Computed values

- Si vacancy with added 3 H near the interface of SiO2 on Si0.75Ge0.25(001) strained to Si, 3.5 Å deep in Si0.75Ge0.25, measured from interface 1: TASK (remark: one site in one model; one charge is only metastable; the same calculation in HSE06 missed its lab check) ε(+1/0) − E_VBM, Si0.75Ge0.25 -0.49 eV